- coherent, periodic (001) multilayer of perovskite-phase BaTiO₃ and BaZrO₃, 3 and 1 cation planes in turn, stress-free, space group Pmc21, pseudocubic axes a ≤ b: r2SCAN+rVV10 (remark: not checked against measurements; the cell is polar, so this may be a frozen ferroelectric's response) polarization estimated from nominal ionic charges 23.2 μC/cm2
- GaN(101̄0) with one NH₂ on each surface Ga atom and one H on each surface N atom, surface N atom (bonded to 2 H and Ga, and to Mo of the adsorbate; donating an H bond to N; level with the adsorbate-free surface's top heavy atom) beside intact adsorbed MoO2Cl2, coverage 1.01 per nm²: r2SCAN+rVV10 interatomic distance between bonded N and H atoms 1.02 Å, interatomic distance between bonded N and Ga atoms 1.93 Å, length of the N-Mo bond to the adsorbed species 2.22 Å, length of the hydrogen bond donated to nitrogen, measured between H and the acceptor 2.26 Å
- bare anatase TiO2(001), etch step Cl2(g) → Cl (on 1 O and 1 Ti) + Cl (on 1 Ti), with the surface's Ti-O parted (Cl2 breaking its Cl-Cl bond), 1.28 nm² cell: RPBE//r2SCAN+rVV10 (remark: not checked against measurements; a higher saddle may lie on the way; a lower path may exist; the saddle covers only a later part of the step; the surface is metastable, as it has a lower form) energy barrier from the start of the reaction path 0.10 eV, TS energy relative to separated reactants -0.05 eV
- OH-terminated α-cristobalite SiO₂(101) with 4.9 single Si-OH groups per nm², band of the antisymmetric deformation of CH3 bonded to C (4 modes per cell) at the reacting site after the step O-H* + Hf(MeCp)2Me(OMe) → O-Hf(MeCp)2Me* + MeOH, 1.6 nm² cell: PBEsol (remark: not checked against measurements; the product may have lower forms) out-of-plane IR intensity per cell 14 km/mol
- trigonal Te in P3121, interstitial Pd: r2SCAN+rVV10 dNN(Pd–Te) at q = +2 2.55 Å
- bare Ag(111) surface, ordered monolayer of the sulfonic acid C6H6O3S (R-SO3H → RSO3* + ½ H2, R = phenyl), 3.97 molecules per nm², 2 per cell: rev-vdW-DF2 (remark: this kind of calculation missed its lab check; such changes were mostly too negative) work function difference (coated minus uncoated) -1.12 eV
- AlN(0001), with NH2 on three in four of the top Al atoms and NH3 on the rest, recoil ejection of H from the surface, kick along the outward normal to the H atom, which has 1 H-N bond to the surface and is outermost, 1.00 nm² cell at 0 K: r2SCAN (remark: not checked against measurements) unrelaxed removal energy of neutral H (all atoms fixed) 4.96 eV
- zinc-blende-phase Al₀.₆₇Sc₀.₃₃N alloyed with As on 2.08% of the anion sublattice, stress-free, one quasi-random Al32Sc16N47As cell: LDA (remark: not checked against measurements) ΔE relative to wurtzite 106.2 meV per formula unit
- Pbcn ZrO₂ (100) slab in vacuum (6 cation layers), indexed on a 5.0 × 5.6 × 5.2 Å cell, bare: one-shot HSE06 on r2SCAN+rVV10 orbitals and geometries (remark: not checked against measurements; the Pbcn crystal isn't quite a minimum; it may have no barrier to the lower form; only metastable; the k-mesh can miss a band edge) average ionization potential of the two surfaces 7.83 eV, electron affinity averaged over both surfaces 2.88 eV
- dissociation of adsorbed (CH₃)₂NNH₂ into adsorbed CH₃N(CH₂)NH₂ and H on Rh(111) with 1.9 preadsorbed Cp ligands per nm², 1.57 nm² cell: harmonic transition-state theory on rev-vdW-DF2 (remark: this method missed its lab check on clean surfaces' barriers; any barrier to entering the layer is left out; may be too fast, as any rise to the separated fragments isn't counted) log10 γ (reaction probability per gas-phase collision with the surface, no blocking by the layer, 300 °C) -0.1
- (0001)-oriented β-Si₃N₄ with 6.0 NH₂ and 6.0 NH surface species per nm², band of the C-H stretch of CH bonded to two C and Ru (4 modes per cell) at the reacting site after the step N-H* + Ru(EtCp)(dmpd) → N-Ru(EtCp)* + Hdmpd (dmpd = 2,4-dimethylpentadienyl), 1.5 nm² cell: PBEsol (remark: such values missed their lab check in r2SCAN+rVV10; the product may have lower forms) mean harmonic wavenumber weighted by IR intensity 3122 cm⁻¹
- N_O + H near the interface of amorphous Al₂O₃ on amorphous InGa₃Zn₂O₈, 2.5 Å into the amorphous InGa3Zn2O8 from interface 1: TASK (remark: one site in one model; shallow levels aren't counted; the passivant doesn't stay bonded at the defect; includes a wider rearrangement of the stack; a more oxidized form may be more stable) stable charge state q at EF = EV (amorphous InGa₃Zn₂O₈) 6 e, defect charge state with the Fermi level at the conduction band edge of amorphous InGa₃Zn₂O₈ 0.00 e
- Ag at the Σ7 (321)[-111] symmetric tilt grain boundary in bcc Mo, substituting for Mo, 5.38 solute atoms per nm²: r2SCAN + Landauer transport (remark: this method missed its lab check on pure metals' clean boundaries; the solute changed the boundary's structure; may not be converged) solute contribution to the specific grain boundary resistance 0.246 fΩ m², RA product 1.01 fΩ m², ⟨R⟩, average electron reflection probability 54.7 %, area-normalized Landauer conductance 0.5402 ×10¹⁵ S/m²
- N-decorated V_O near the interface between the (001) face of monoclinic HfO₂ and amorphous SiO₂, 2.5 Å into the monoclinic HfO2 from interface 1: HSE06 (remark: one site in one model) M_tot (spin) for charge state +3 0.00 Bohr magnetons, N–O bond length, the shortest bond of the N atom, in charge state +3 1.413 Å, intrinsic atomic orbital (IAO) partial charge of N in charge state +3 -0.15 e
- periclase (magnesia), V_{Mg}–Ti_{Mg} center, in its lowest form at each charge: HSE06 (remark: the supercell may bias an open shell's anisotropy; not checked against measurements) min. slope of formation energy vs. (001) biaxial tensile strain across orientational variants of the defect, q = -2, EF = VBM -128 meV/%, maximum dE_f/dε over defect orientations for biaxial tensile strain in the (001) plane, q = -2, EF at the VBM -86 meV/%, strain derivative of the defect formation energy for uniaxial stress along [110] (tensile strain positive), charge state -2, EF at the VBM, minimum over defect orientations -61 meV/%, max ∂E_form/∂ε for [110] uniaxial stress, tension positive, maximum taken over orientations, charge state q = -2, εF = VBM -35 meV/%
- WO₃ glass, reaction W-O + HBr → W-Br + H-O of one molecule with one W-O bond, at one 1.7 Å bond picked for a low transition state, with the attacked W bonded to 5 O, and the leaving O to 1 W: transition-state theory on r2SCAN+rVV10 (remark: not checked against measurements; a learned potential made the glass; its cells are open ones, with large voids; may be several orders of magnitude too high; the search is unsure in glasses with a metal; rough, as the saddle's unstable mode wasn't resolved; the attacked bond doesn't fully break; no tunnelling or back reaction) base-10 logarithm of the unimolecular rate constant in s⁻¹ for reaction of the pre-reactive complex at 25 °C 8.5, lg r at 25 °C (reaction frequency r per bond in s⁻¹, gas uptake equilibrated at 1 bar) 8.2
- Al₂O₃(0001) (α phase, clean surface), surface Al atom (bonded to 6 O; 0.7 Å below the adsorbate-free surface's top heavy atom) beside reacted SF4 (split into F3S (on O) and F (on Al)), coverage 0.73 per nm²: HSE06 ΔSCF on r2SCAN+rVV10 geometries (remark: its lab check passed, but had no case like this; its calibration, in a metal, may not carry over; other products may be lower) Al 2p3/2 core ionization energy (relative to the vacuum level of the surface with no adsorbate, calibrated using one experimental peak) 78.44 eV
- aqueous conversion of [HgBr(H2O)4]⁺ (distorted square pyramidal, singlet) to [HgBr(H2O)2]⁺ (T-shaped, singlet), balanced by liquid water: r2SCAN-D4/SMD//B3LYP-D4 with no outer waters (remark: not checked against measurements) ΔG⦵ at 25 °C 9.6 kJ mol⁻¹
- gas-phase reaction Cu[MeC(NMe)2] + H → Cu(CH₃NC(CH₃)NCH₂) + H₂, Me-amd: N,N'-dimethylacetamidinate: PBE0-D3(BJ)//ωB97X-D3(BJ) (remark: the same calculation in ωB97M-V missed its lab check on activation energies) activation enthalpy at 298 K relative to the separated reactants on the doublet surface -91.5 kJ mol⁻¹
- bcc tungsten, vacancy-mediated palladium diffusion on the tungsten sublattice, path: the lowest for long-range travel: PBEsol (remark: this method missed its lab check) ΔP_min, lowest principal value of the transition-state elastic dipole tensor less the orientational average of the ground-state one (P > 0 for expansion) -4.4 eV, intermediate principal value of the saddle-point elastic dipole tensor relative to the orientation-averaged ground state (positive = expansive) 3.4 eV, largest principal value of the saddle-point elastic dipole tensor relative to the orientationally averaged ground-state dipole tensor (positive for lattice expansion) 5.9 eV
- hexagonal lanthana, N_{O}–Al_{La} center, charge +2, spin 1/2, on the O site with 4 La at a mean 2.39 Å, about C1 symmetry, nucleus: La with 6 O at 2.31 to 2.70 Å and 1 N at 2.65 Å, 2.65 Å from the atom with the most spin: r2SCAN on HSE06 geometries (remark: the isotropic part lacks core polarization) ¹³⁹La isotropic hyperfine coupling constant -5.05 MHz, axial component T of the ¹³⁹La A-tensor (A∥ = a_iso + 2T) 3.81 MHz
- Ga₂O₃ in the amorphous phase, Ga atom (bonded to 5 O; 3.82 Å from the defect) at interstitial H (charge -1; as H on metal; nearest metals Ga at 1.6 Å, Ga at 2.5 Å, Ga at 3.0 Å, Ga at 3.2 Å and Ga at 3.3 Å): HSE06 on r2SCAN geometries (remark: such values missed their lab check; a learned potential made the glass; usually not the lowest form at this charge; includes a lasting rearrangement of the glass) quadrupole interaction constant C_Q of the ⁷¹Ga nucleus 11.7 MHz
- second transition state in the aqueous cleavage of the Si-N bond of Si(NH2)2-NH in the ring Si(NH2)2NH(SiH2NH)3 (a cluster model of silicon nitride) by HF2⁻, 3 further explicit waters, etchant at 1 mol/L, associative path; at this point: 2 H transfers: B3LYP-D4/C-PCM distance between the central Si and the leaving N 1.874 Å, imaginary frequency (absolute value) 891 cm⁻¹
- bare Si(100), with buckled dimers (p(2×2)), Cl atom (in Cl3Mo; bonded to Mo) of reacted MoCl5 (split into Cl3Mo (on Si) and 2 × Cl (on Si)), coverage 0.85 per nm²: r2SCAN+rVV10 (remark: other products may be lower) interatomic distance between bonded Cl and Mo atoms 2.27 Å, height relative to the topmost heavy atom of the surface before adsorption 3.5 Å
- V_Ga near the interface of HfO₂ with the (0001) face of GaN, 6.1 Å into the GaN from interface 1, the Ga face, (0001), of GaN against HfO2, at a site bonded to 4 N: HISS (remark: one site in one model; a metastable level in HSE06; the defect moves or rebonds away from this site; the same calculation in HSE06 missed its lab check) (+3/+2) charge transition level above the VBM of GaN 1.44 eV
- 2H-WSe₂ (P63/mmc) with 6.25% of the Se atoms replaced by Cl (2.0×10²¹ cm⁻³), bulk layered crystal, periodic array of neutral dopants, at the undoped r2SCAN+rVV10 lattice, no spin-orbit coupling: r2SCAN on r2SCAN+rVV10 geometries (remark: not checked against measurements) Ec(0.25 of K→H) − E_CBM in the undoped host 0.255 eV, change on doping in the energy of the conduction valley at 0.25 of the way from K to H relative to the band edge 0.210 eV, depth of the K hole valley below the top of the valence band in the undoped host 0.225 eV, change on doping of the energy by which the K valence valley sits below EV -0.045 eV
- WSSe/WSSe bilayer (AbA BcB, bottom layer S-W-Se, top layer Se-W-S, both read upward), at +2% biaxial strain, sites lettered from the bottom, anions in capitals: rev-vdW-DF2 (remark: not checked against measurements) Ev vs. top-surface vacuum level -5.772 eV, CBM energy referenced to the top-surface vacuum level -4.613 eV
- gas-phase dissociative ionization e⁻ + InH(NMe2) → InH + NMe2⁺ (rearranged) + 2 e⁻: B2GP-PLYP-D3(BJ)//ωB97X-D3(BJ) (remark: not checked against measurements) 0 K thermochemical threshold energy 6.85 eV
- protolytic elimination of HCl from TaCl₄I + HI to form TaCl₃I₂ in the gas phase: transition-state theory with Eckart tunneling on ωB97M-V//ωB97X-D3(BJ) (remark: this method missed its lab check on rates) log10 k_HPL at 100 °C (k in cm³/molecule/s) -18.9, log10 k_HPL at 200 °C (k in cm³/molecule/s) -17.8, log10 k_HPL at 300 °C (k in cm³/molecule/s) -17.0, log10 k_HPL at 400 °C (k in cm³/molecule/s) -16.5
- single Hf adatom on the Ir(100) surface: transition-state theory on RPBE with r2SCAN+rVV10's prefactor (remark: the same calculation in r2SCAN+rVV10 missed its lab check on barriers; the prefactor is assumed, and may be tenfold off) per-path rate constant for adatom exchange with a surface atom at 25 °C 5e-13 s⁻¹, per-path rate constant for adatom exchange with a surface atom at 100 °C 4.4e-08 s⁻¹, per-path rate constant for adatom exchange with a surface atom at 250 °C 0.019 s⁻¹, per-path rate constant for adatom exchange with a surface atom at 400 °C 26 s⁻¹
- C2H4 adsorbed on Al/Ru-terminated RuAl(110): detailed balance with unit sticking on rev-vdW-DF2 (remark: this method missed its lab check on binding energies) log10 of the rate constant for desorption in s⁻¹ at 200 °C 2.3, log10 of the rate constant for desorption in s⁻¹ at 300 °C 4.8, log10 of the rate constant for desorption in s⁻¹ at 400 °C 6.5
- monoclinic hafnia, V_{O}–Si_{Hf} center, on the O site with 3 Hf neighbours at a mean 2.08 Å, net spin 0 μB at charge -2 and 1 μB at charge -3, in a metastable form at charge -2: r2SCAN (remark: it has rearranged away from the named sites; one charge is never the lowest (negative U); such values missed their lab check) E(q = -2, Req of q = -3) − E(q = -2, Req of q = -2) 1.09 eV, HR factor, q = -2, starting at the q = -3 geometry 26, effective vibrational energy ħΩ of the charge -2 state along the -2/-3 configuration coordinate 35 meV, effective vibrational energy ħΩ of the charge -3 state along the -2/-3 configuration coordinate 31 meV